crystal; symmetry; functional; E_form [eV per atom]; measured
rhombohedral LaCaO2; R-3m; r2SCAN meta-GGA; -3.1; -
AuCu3-type lanthanum tristannide; -; r2SCAN meta-GGA; -0.6; formation enthalpy -60.25 kcal/mol (AuCu3 type, 298 K, DTA)
monoclinic TcAs4; C2/c; HSE06 hybrid DFT; -0.2; -
rhombohedral Zn3MgS4; R3m; r2SCAN meta-GGA; -1.1; -
Ca2BiO4; Pbam; r2SCAN meta-GGA; -2.3; -
Fe2CuAl2; I4/mmm; r2SCAN meta-GGA; -0.2; -
triclinic TiHfAg2O5; P1; r2SCAN meta-GGA; -2.4; -
orthorhombic Co2MnMo; Cmcm; r2SCAN meta-GGA; 0.0; -
PtSiO4; P-1; r2SCAN meta-GGA; -1.7; -
monoclinic Ga2BiO5; P21/c; r2SCAN+rVV10; -1.7; -
rhombohedral CoHf2SrP4; R3m; r2SCAN+rVV10; -1.1; -
monoclinic Mn23Ni7O40; C2; r2SCAN+U; -1.9; -
hexagonal Zn3Ba3N4; P-62m; r2SCAN meta-GGA; -0.2; -
Sr2LaGaS5; Pnma; r2SCAN meta-GGA; -2.0; -
triclinic Sc2Ge2Te5; P1; r2SCAN+rVV10; -0.8; -
triclinic AgLiGeO2; P1; r2SCAN meta-GGA; -1.5; -
rhombohedral Zn2Ni2CoP2S2; R-3m; r2SCAN+rVV10; -0.5; -
orthorhombic AuRuTa2; Pmm2; r2SCAN meta-GGA; -0.2; -
half-Heusler lithium zinc antimonide; -; r2SCAN+rVV10; -0.4; -
monoclinic NbRuO5; P2/c; r2SCAN+rVV10; -2.0; -
tetragonal GaMn6Ge; I-4m2; DFT (PBEsol); 0.0; -
In2MoO6; P42/mnm; r2SCAN meta-GGA; -1.9; -
monoclinic RuGa2O5; C2/m; r2SCAN meta-GGA; -1.7; -
monoclinic FeB3; C2/m; r2SCAN meta-GGA; 0.0; -